Calculated properties

Q: What does LAK on r2SCAN geometries give for a Ga atom (bonded to 4 O; 3.53 Å from the defect) at an O vacancy holding one H (charge +1; as H on metal; the missing O was bonded to 2 In and 1 Ga; nearest metals Ga at 1.8 Å, In at 2.0 Å, In at 2.4 Å, Zn at 3.2 Å and Zn at 3.3 Å) in amorphous InGaZnO4 (cooled at 3 K/ps) (remark: such values missed their lab check; a learned potential made the glass)?
A: The gallium-71 quadrupolar coupling C_Q is 22.5 MHz.